Simulation summary

r2SCAN on r2SCAN+rVV10 geometries gives the reaction B-C + NH3 → B-NH2 + H-C of one molecule with one B-C bond in SiBCN (amorphous, 8 at% H, model formula Si28B24N54C8H10) (minimum from a search over such bonds) (remark: barely checked against measurements; the glass is a bond-switching model; this glass's gap and easiest reactions may be those of defects; probably about 0.2 eV too low, to judge by coupled cluster on molecules) an E(TS) − E(free molecule) − E(empty glass) of 0.01 eV.
HSE06//r2SCAN+rVV10 gives the removal of one surface atom as SiF(g) on H-terminated Si(110) (one H per top Si atom) with 9.6 H per nm² replaced by F (lateral cell area of 1.25 nm²) (remark: not checked against measurements; an upper bound) an E_rem, lowest value among the sites found, any ligands sourced from the surface of 5.06 eV.
transition-state theory on optB88-vdW//r2SCAN+rVV10 predicts that the reaction Hf(NMe2)4 → Hf(NMe2)3* + NMe2* (Hf(NMe2)4 = tetrakis(dimethylamido)hafnium) at a full inhibitor layer of methanesulfonic acid (bound by MeSO3H → CH3SO3* + ½ H2; 5.7 per nm²), less one molecule per cell, on bare Ru(0001) (1.57 nm² cell, gas at 10 Pa) (remark: not checked against measurements; from a constrained structure, not a true saddle; the final products' energy is unknown; with estimated vibrations) has a base-10 logarithm of the per-site net rate in s⁻¹ at 150 °C, assuming no competing reactions of -43.5, a base-10 logarithm of the per-site net rate in s⁻¹ at 250 °C, assuming no competing reactions of -36.1 and a base-10 logarithm of the per-site net rate in s⁻¹ at 350 °C, assuming no competing reactions of -31.4.
rev-vdW-DF2 predicts that Bi substituting for Te in free-standing monolayer 2H-MoTe2 has a favoured charge state q for E_F in the middle of the gap of -1 e.
r2SCAN+rVV10 predicts that an individual Co adatom on Ta(110) at +3% (tensile) in-plane biaxial strain (remark: not checked against measurements; functionals disagree on its spin) has a lowest-barrier direction's hop activation energy of 0.552 eV.
HSE06 ΔSCF on r2SCAN geometries predicts that a selenium atom occupying an oxygen lattice site (Se_O) in InGaZnO4 in P2/m (Ga and Zn ordered in rows, charge +4, on the O site with 1 Ga at 1.94 Å and 3 In at 2.21 to 2.23 Å, atom: In with 5 O at 2.05 to 2.30 Å, 1 Se at 2.52 Å, 1 Zn at 2.97 Å and 1 Ga at 3.00 Å, 2.5 Å from the defect) (remark: such values missed their lab check, which had only other elements) has an In 3d binding energy shift with respect to the corresponding site in the pristine bulk of 1.47 eV and an In 3d BE shift referenced to the mean over In sites in the pristine host of 1.44 eV.
r2SCAN+rVV10 predicts that a Se vacancy with added 2 H near the interface of amorphous HfO2 on monolayer WSe2 (1.6 Å from interface 1 in monolayer WSe2) (remark: one site in one model; not checked against measurements) has a −ΔE for the capture of 2 free H atoms, with q = 0 before and after capture of 5.23 eV, a −ΔE for the capture of 2 free H atoms, with q = -1 before and after capture of 5.23 eV, a −ΔE for the capture of 2 free H atoms, with q = -2 before and after capture of 5.38 eV, a binding energy (positive if bound) relative to 2 free H atoms (Fermi level at the VBM of monolayer WSe2) of 5.84 eV, a binding energy (positive if bound) relative to 2 free H atoms (Fermi level at mid-gap of monolayer WSe2) of 5.23 eV and a binding energy (positive if bound) relative to 2 free H atoms (Fermi level at the CBM of monolayer WSe2) of 5.33 eV.
r²SCAN gives interstitial H in amorphous Ga-Zn oxide (Ga:Zn = 1:2) (156-atom sample no. 4, Fermi level at the conduction band minimum, against ½H2) (remark: a learned potential made the glass; not checked against measurements) an E_f at the most stable site (q = +1) of -0.97 eV and a lowest formation energy over sites at charge -1, considering only hydride configurations at -1 of 0.43 eV.